Computed values

LAK + Boltzmann transport with a constant relaxation time run on Au3K2 [Immm], r2SCAN-relaxed structure, a < b < c (remark: the same calculation in r2SCAN missed its lab check on Hall coefficients for a constant mean free path; a component's sign depends on the scattering that is assumed; so anisotropic that a polycrystal's value can lie far from the mean) finished: ordinary Hall effect (OHE) coefficient in a weak a-axis magnetic field at 295 K (negative for electrons) = -3.67 ×10⁻¹⁰ m³/C, weak-field ordinary Hall coefficient at 295 K with the magnetic field along the b axis = -4.41 ×10⁻¹⁰ m³/C, normal Hall coefficient at 295 K in a weak magnetic field parallel to c (negative for n-type conduction) = -0.188 ×10⁻¹⁰ m³/C, ordinary Hall coefficient R_0 in the weak-field limit at 295 K, averaged over directions (negative for electron-like carriers) = -2.76 ×10⁻¹⁰ m³/C
r²SCAN + spin-orbit coupling + Boltzmann transport with a constant mean free path run on B19 MoPt, r²SCAN meta-GGA geometry, axes labelled c, a, b from longest to shortest (remark: the same calculation in r2SCAN missed its lab check; so anisotropic that a polycrystal's value can lie far from the mean) finished: ordinary Hall effect (OHE) coefficient in a weak a-axis magnetic field at 295 K (negative for electrons) = 1.73 ×10⁻¹⁰ m³/C, weak-field ordinary Hall coefficient at 295 K with the magnetic field along the b axis = 2.10 ×10⁻¹⁰ m³/C, normal Hall coefficient at 295 K in a weak magnetic field parallel to c (negative for n-type conduction) = 0.588 ×10⁻¹⁰ m³/C, ordinary Hall coefficient R_0 in the weak-field limit at 295 K, averaged over directions (negative for electron-like carriers) = 1.47 ×10⁻¹⁰ m³/C
PBEsol + Boltzmann transport with a constant mean free path run on C8Rb [Fddd], r2SCAN-relaxed structure, a < b < c (remark: the same calculation in r2SCAN missed its lab check; so anisotropic that a polycrystal's value can lie far from the mean) finished: ordinary Hall effect (OHE) coefficient in a weak a-axis magnetic field at 295 K (negative for electrons) = -11.8 ×10⁻¹⁰ m³/C, weak-field ordinary Hall coefficient at 295 K with the magnetic field along the b axis = 0.005 ×10⁻¹⁰ m³/C, normal Hall coefficient at 295 K in a weak magnetic field parallel to c (negative for n-type conduction) = 1.07 ×10⁻¹⁰ m³/C, ordinary Hall coefficient R_0 in the weak-field limit at 295 K, averaged over directions (negative for electron-like carriers) = -3.56 ×10⁻¹⁰ m³/C
PBEsol + Boltzmann transport with a constant relaxation time run on LaRh3 [R-3m], r2SCAN-relaxed structure (remark: the same calculation in r2SCAN missed its lab check on Hall coefficients for a constant mean free path) finished: ordinary Hall effect (OHE) coefficient in a weak a-axis magnetic field at 295 K (negative for electrons) = 1.20 ×10⁻¹⁰ m³/C, normal Hall coefficient at 295 K in a weak magnetic field parallel to c (negative for n-type conduction) = 1.76 ×10⁻¹⁰ m³/C, ordinary Hall coefficient R_0 in the weak-field limit at 295 K, averaged over directions (negative for electron-like carriers) = 1.38 ×10⁻¹⁰ m³/C
r²SCAN + Boltzmann transport with a constant relaxation time run on Cu9S5 [R-3m], r2SCAN structure (remark: this method missed its lab check on Hall coefficients for a constant mean free path; so anisotropic that a polycrystal's value can lie far from the mean) finished: ordinary Hall effect (OHE) coefficient in a weak a-axis magnetic field at 295 K (negative for electrons) = 8.42 ×10⁻¹⁰ m³/C, normal Hall coefficient at 295 K in a weak magnetic field parallel to c (negative for n-type conduction) = 11.3 ×10⁻¹⁰ m³/C, ordinary Hall coefficient R_0 in the weak-field limit at 295 K, averaged over directions (negative for electron-like carriers) = 9.39 ×10⁻¹⁰ m³/C
PBEsol + Boltzmann transport with a constant mean free path run on NiGe2 [Cmce], r2SCAN structure, axes c < b < a (remark: the same calculation in r2SCAN missed its lab check) finished: ordinary Hall effect (OHE) coefficient in a weak a-axis magnetic field at 295 K (negative for electrons) = 3.88 ×10⁻¹⁰ m³/C, weak-field ordinary Hall coefficient at 295 K with the magnetic field along the b axis = -0.799 ×10⁻¹⁰ m³/C, normal Hall coefficient at 295 K in a weak magnetic field parallel to c (negative for n-type conduction) = -1.14 ×10⁻¹⁰ m³/C, ordinary Hall coefficient R_0 in the weak-field limit at 295 K, averaged over directions (negative for electron-like carriers) = 0.647 ×10⁻¹⁰ m³/C
HSE06 + Boltzmann transport with a constant mean free path run on Y5Pd2In4 [Pbam], r2SCAN structure, axes c < a < b (remark: the same calculation in r2SCAN missed its lab check; a component's sign depends on the scattering that is assumed; so anisotropic that a polycrystal's value can lie far from the mean) finished: ordinary Hall effect (OHE) coefficient in a weak a-axis magnetic field at 295 K (negative for electrons) = -3.49 ×10⁻¹⁰ m³/C, weak-field ordinary Hall coefficient at 295 K with the magnetic field along the b axis = 0.761 ×10⁻¹⁰ m³/C, normal Hall coefficient at 295 K in a weak magnetic field parallel to c (negative for n-type conduction) = -5.85 ×10⁻¹⁰ m³/C, ordinary Hall coefficient R_0 in the weak-field limit at 295 K, averaged over directions (negative for electron-like carriers) = -2.86 ×10⁻¹⁰ m³/C
r²SCAN + Boltzmann transport with a constant mean free path run on Be2Zr [P6/mmm], r2SCAN-relaxed structure (remark: this method missed its lab check; the lattice has imaginary phonons at 295 K in one or more functionals) finished: ordinary Hall effect (OHE) coefficient in a weak a-axis magnetic field at 295 K (negative for electrons) = 0.485 ×10⁻¹⁰ m³/C, normal Hall coefficient at 295 K in a weak magnetic field parallel to c (negative for n-type conduction) = 3.35 ×10⁻¹⁰ m³/C, ordinary Hall coefficient R_0 in the weak-field limit at 295 K, averaged over directions (negative for electron-like carriers) = 1.44 ×10⁻¹⁰ m³/C
HSE06 + Boltzmann transport with a constant relaxation time run on CuLaSi [P6_3/mmc], r2SCAN-relaxed structure (remark: the same calculation in r2SCAN missed its lab check on Hall coefficients for a constant mean free path; the mean Hall coefficient's sign depends on the scattering that is assumed; so anisotropic that a polycrystal's value can lie far from the mean) finished: ordinary Hall effect (OHE) coefficient in a weak a-axis magnetic field at 295 K (negative for electrons) = 12.6 ×10⁻¹⁰ m³/C, normal Hall coefficient at 295 K in a weak magnetic field parallel to c (negative for n-type conduction) = 21.1 ×10⁻¹⁰ m³/C, ordinary Hall coefficient R_0 in the weak-field limit at 295 K, averaged over directions (negative for electron-like carriers) = 15.4 ×10⁻¹⁰ m³/C
PBEsol + Boltzmann transport with a constant relaxation time run on KCu2Se2 [I4/mmm], r2SCAN structure (remark: the same calculation in r2SCAN missed its lab check on Hall coefficients for a constant mean free path; so anisotropic that a polycrystal's value can lie far from the mean) finished: ordinary Hall effect (OHE) coefficient in a weak a-axis magnetic field at 295 K (negative for electrons) = 8.70 ×10⁻¹⁰ m³/C, normal Hall coefficient at 295 K in a weak magnetic field parallel to c (negative for n-type conduction) = 2.41 ×10⁻¹⁰ m³/C, ordinary Hall coefficient R_0 in the weak-field limit at 295 K, averaged over directions (negative for electron-like carriers) = 6.61 ×10⁻¹⁰ m³/C
LAK + Boltzmann transport with a constant mean free path run on Ba3Pb5 [Cmcm], r2SCAN structure, axes b < a < c (remark: the same calculation in r2SCAN missed its lab check) finished: ordinary Hall effect (OHE) coefficient in a weak a-axis magnetic field at 295 K (negative for electrons) = 2.56 ×10⁻¹⁰ m³/C, weak-field ordinary Hall coefficient at 295 K with the magnetic field along the b axis = 7.41 ×10⁻¹⁰ m³/C, normal Hall coefficient at 295 K in a weak magnetic field parallel to c (negative for n-type conduction) = -5.45 ×10⁻¹⁰ m³/C, ordinary Hall coefficient R_0 in the weak-field limit at 295 K, averaged over directions (negative for electron-like carriers) = 1.51 ×10⁻¹⁰ m³/C
LAK + Boltzmann transport with a constant mean free path run on HfVP [Pnma], r2SCAN structure, axes b < a < c (remark: the same calculation in r2SCAN missed its lab check; a component's sign depends on the scattering that is assumed) finished: ordinary Hall effect (OHE) coefficient in a weak a-axis magnetic field at 295 K (negative for electrons) = 1.14 ×10⁻¹⁰ m³/C, weak-field ordinary Hall coefficient at 295 K with the magnetic field along the b axis = 2.35 ×10⁻¹⁰ m³/C, normal Hall coefficient at 295 K in a weak magnetic field parallel to c (negative for n-type conduction) = -5.32 ×10⁻¹⁰ m³/C, ordinary Hall coefficient R_0 in the weak-field limit at 295 K, averaged over directions (negative for electron-like carriers) = -0.612 ×10⁻¹⁰ m³/C
HSE06 + Boltzmann transport with a constant mean free path run on L10 HgPt, r2SCAN-relaxed structure (remark: the same calculation in r2SCAN missed its lab check; the mean Hall coefficient's sign depends on the scattering that is assumed) finished: ordinary Hall effect (OHE) coefficient in a weak a-axis magnetic field at 295 K (negative for electrons) = -0.494 ×10⁻¹⁰ m³/C, normal Hall coefficient at 295 K in a weak magnetic field parallel to c (negative for n-type conduction) = 2.04 ×10⁻¹⁰ m³/C, ordinary Hall coefficient R_0 in the weak-field limit at 295 K, averaged over directions (negative for electron-like carriers) = 0.350 ×10⁻¹⁰ m³/C
r²SCAN + Boltzmann transport with a constant mean free path run on InMo6S8 [R-3], r2SCAN structure (remark: this method missed its lab check; the mean Hall coefficient's sign depends on the scattering that is assumed) finished: ordinary Hall effect (OHE) coefficient in a weak a-axis magnetic field at 295 K (negative for electrons) = 1.45 ×10⁻¹⁰ m³/C, normal Hall coefficient at 295 K in a weak magnetic field parallel to c (negative for n-type conduction) = 11.1 ×10⁻¹⁰ m³/C, ordinary Hall coefficient R_0 in the weak-field limit at 295 K, averaged over directions (negative for electron-like carriers) = 4.66 ×10⁻¹⁰ m³/C
PBEsol + Boltzmann transport with a constant mean free path run on B32 LiZn, r2SCAN-relaxed structure (remark: the same calculation in r2SCAN missed its lab check) finished: ordinary Hall coefficient for ω_cτ ≪ 1 at 295 K (R_H < 0 for electrons) = 0.505 ×10⁻¹⁰ m³/C
r²SCAN + spin-orbit coupling + Boltzmann transport with a constant relaxation time run on moncheite (PtTe2), r2SCAN-relaxed structure (remark: the same calculation in r2SCAN missed its lab check on Hall coefficients for a constant mean free path; without dispersion, so weakly bound layers or chains may lie too far apart) finished: ordinary Hall effect (OHE) coefficient in a weak a-axis magnetic field at 295 K (negative for electrons) = -7.18 ×10⁻¹⁰ m³/C, normal Hall coefficient at 295 K in a weak magnetic field parallel to c (negative for n-type conduction) = -6.07 ×10⁻¹⁰ m³/C, ordinary Hall coefficient R_0 in the weak-field limit at 295 K, averaged over directions (negative for electron-like carriers) = -6.81 ×10⁻¹⁰ m³/C
r²SCAN + spin-orbit coupling + Boltzmann transport with a constant relaxation time run on LaMgRh [Pnma], r²SCAN meta-GGA geometry, axes labelled c, a, b from longest to shortest (remark: the same calculation in r2SCAN missed its lab check on Hall coefficients for a constant mean free path; so anisotropic that a polycrystal's value can lie far from the mean) finished: ordinary Hall effect (OHE) coefficient in a weak a-axis magnetic field at 295 K (negative for electrons) = -1.06 ×10⁻¹⁰ m³/C, weak-field ordinary Hall coefficient at 295 K with the magnetic field along the b axis = -3.98 ×10⁻¹⁰ m³/C, normal Hall coefficient at 295 K in a weak magnetic field parallel to c (negative for n-type conduction) = 3.08 ×10⁻¹⁰ m³/C, ordinary Hall coefficient R_0 in the weak-field limit at 295 K, averaged over directions (negative for electron-like carriers) = -0.654 ×10⁻¹⁰ m³/C
LAK + Boltzmann transport with a constant mean free path run on CdZr [P4/nmm], r2SCAN-relaxed structure (remark: the same calculation in r2SCAN missed its lab check; a component's sign depends on the scattering that is assumed) finished: ordinary Hall effect (OHE) coefficient in a weak a-axis magnetic field at 295 K (negative for electrons) = 4.29 ×10⁻¹⁰ m³/C, normal Hall coefficient at 295 K in a weak magnetic field parallel to c (negative for n-type conduction) = -0.580 ×10⁻¹⁰ m³/C, ordinary Hall coefficient R_0 in the weak-field limit at 295 K, averaged over directions (negative for electron-like carriers) = 2.67 ×10⁻¹⁰ m³/C
r²SCAN + Boltzmann transport with a constant mean free path run on SrAu2Al2 [P4/nmm], r2SCAN structure (remark: this method missed its lab check; the mean Hall coefficient's sign depends on the scattering that is assumed; the bands' parts of the mean Hall coefficient nearly cancel, so unequal scattering could change even its sign; so anisotropic that a polycrystal's value can lie far from the mean) finished: ordinary Hall effect (OHE) coefficient in a weak a-axis magnetic field at 295 K (negative for electrons) = -0.342 ×10⁻¹⁰ m³/C, normal Hall coefficient at 295 K in a weak magnetic field parallel to c (negative for n-type conduction) = 0.967 ×10⁻¹⁰ m³/C, ordinary Hall coefficient R_0 in the weak-field limit at 295 K, averaged over directions (negative for electron-like carriers) = 0.094 ×10⁻¹⁰ m³/C
HSE06 + Boltzmann transport with a constant mean free path run on Al5Ni2Zr [I4/mmm], r2SCAN-relaxed structure (remark: the same calculation in r2SCAN missed its lab check; so anisotropic that a polycrystal's value can lie far from the mean) finished: ordinary Hall effect (OHE) coefficient in a weak a-axis magnetic field at 295 K (negative for electrons) = 2.88 ×10⁻¹⁰ m³/C, normal Hall coefficient at 295 K in a weak magnetic field parallel to c (negative for n-type conduction) = 1.11 ×10⁻¹⁰ m³/C, ordinary Hall coefficient R_0 in the weak-field limit at 295 K, averaged over directions (negative for electron-like carriers) = 2.29 ×10⁻¹⁰ m³/C
HSE06 + Boltzmann transport with a constant mean free path run on BaNiSn3 [I4mm], r2SCAN structure (remark: the same calculation in r2SCAN missed its lab check) finished: ordinary Hall effect (OHE) coefficient in a weak a-axis magnetic field at 295 K (negative for electrons) = 0.900 ×10⁻¹⁰ m³/C, normal Hall coefficient at 295 K in a weak magnetic field parallel to c (negative for n-type conduction) = 1.87 ×10⁻¹⁰ m³/C, ordinary Hall coefficient R_0 in the weak-field limit at 295 K, averaged over directions (negative for electron-like carriers) = 1.22 ×10⁻¹⁰ m³/C
LAK + Boltzmann transport with a constant relaxation time run on T2-phase B2GeTa5, r2SCAN-relaxed structure (remark: the same calculation in r2SCAN missed its lab check on Hall coefficients for a constant mean free path) finished: ordinary Hall effect (OHE) coefficient in a weak a-axis magnetic field at 295 K (negative for electrons) = 5.24 ×10⁻¹⁰ m³/C, normal Hall coefficient at 295 K in a weak magnetic field parallel to c (negative for n-type conduction) = 5.57 ×10⁻¹⁰ m³/C, ordinary Hall coefficient R_0 in the weak-field limit at 295 K, averaged over directions (negative for electron-like carriers) = 5.35 ×10⁻¹⁰ m³/C
r²SCAN + spin-orbit coupling + Boltzmann transport with a constant mean free path run on Ga2Y [P6/mmm], r2SCAN-relaxed structure (remark: the same calculation in r2SCAN missed its lab check; the lattice has imaginary phonons at 295 K in one or more functionals) finished: ordinary Hall effect (OHE) coefficient in a weak a-axis magnetic field at 295 K (negative for electrons) = 0.404 ×10⁻¹⁰ m³/C, normal Hall coefficient at 295 K in a weak magnetic field parallel to c (negative for n-type conduction) = 1.33 ×10⁻¹⁰ m³/C, ordinary Hall coefficient R_0 in the weak-field limit at 295 K, averaged over directions (negative for electron-like carriers) = 0.714 ×10⁻¹⁰ m³/C
HSE06 + Boltzmann transport with a constant relaxation time run on PRhZr [Pnma], r²SCAN meta-GGA geometry, axes labelled c, a, b from longest to shortest (remark: the same calculation in r2SCAN missed its lab check on Hall coefficients for a constant mean free path; its Fermi surface is small, so slight doping could change this greatly; this method found a gap on its coarse mesh, which may be false; the mean Hall coefficient's sign depends on the scattering that is assumed) finished: ordinary Hall effect (OHE) coefficient in a weak a-axis magnetic field at 295 K (negative for electrons) = -91.3 ×10⁻¹⁰ m³/C, weak-field ordinary Hall coefficient at 295 K with the magnetic field along the b axis = -114 ×10⁻¹⁰ m³/C, normal Hall coefficient at 295 K in a weak magnetic field parallel to c (negative for n-type conduction) = 125 ×10⁻¹⁰ m³/C, ordinary Hall coefficient R_0 in the weak-field limit at 295 K, averaged over directions (negative for electron-like carriers) = -26.6 ×10⁻¹⁰ m³/C